First-principles data

Compound	Symmetry	Theory	Result
monoclinic C8H6CrO3	P2_1/c, No. 14	r2SCAN+rVV10	ΔE_hull 389 meV per atom; E_coh per atom 5.17 eV atom⁻¹; ρ_calc 1.78 g/cm^3
triclinic ordered KSe0.5S2.5	P1, No. 1	HSE06	calculated smallest direct gap 2.33 eV; calculated Eg^SOC 2.12 eV
tetragonal LaRh2SnAs	P4/nmm, No. 129	r2SCAN	absorption cross section per unit volume of a small sphere in water from 400 to 700 nm 18 μm²/μm³; absorption cross section per unit volume of a small sphere in water from 700 to 1350 nm 6.8 μm²/μm³
monoclinic CeHg2I8	C2/m, No. 12	r2SCAN+rVV10	iodine 5p band centre (filled states only, valence band top at zero) -1.59 eV
trigonal Cs3Pb2PaO6	P-3m1, No. 164	r2SCAN with spin–orbit coupling	valence-band spin-splitting energy 0.00 meV; valence-band linear Rashba/Dresselhaus spin-splitting coefficient 0.00 eV Å; conduction-band spin splitting 0.00 meV; coefficient α of the linear-in-k spin splitting in the conduction band 0.00 eV Å
tetragonal Ba8CoTi3Si8O32	P4, No. 75	HSE06	maximum magnitude of the atomic-sphere moment μ(Co) 3.04 μB; maximum magnitude of the atomic-sphere moment μ(O) 0.84 μB
Y6MnS8	Fm-3m	r2SCAN	magnetic moment 0.00 μ_B/atom
Ba3CaFe2O9	P63/mmc	r2SCAN+U	DOS effective mass md* of the conduction band 10 mₑ; effective density of states for electrons at T = 300 K 8.1e+20 cm^-3; energy offset of the next same-spin conduction band 0.00 eV; effective mass (holes) 2.8 mₑ; density-of-states mass md* for holes 2.6 mₑ; valence-band effective DOS at 300 K 1e+20 cm^-3